Computed values

With PBE, we obtain for Cs2HfCl6 (Fm-3m) (remark: doubtful) a hole effective mass (harmonic mean over directions) of 2.452 m₀.
Calculations on Ti2N2O (Cmc21) (-3% uniaxial strain along [001]) with PBE (remark: doubtful) yield a hole effective mass (harmonic mean over directions) of 2.021 m₀.
With PBEsol, we obtain for tetragonal Ba2ZrTiO6 (P4/mmm, No. 123) (ε_biax = +2.4% in the (001) plane) (remark: doubtful) a hole effective mass (harmonic mean over directions) of 1.234 m₀ and a strain energy of 15.91 meV/atom.
Calculations on γ-silicon nitride (Fd-3m, No. 227) with PBEsol (remark: doubtful) yield a hole effective mass (harmonic mean over directions) of 0.781 m₀.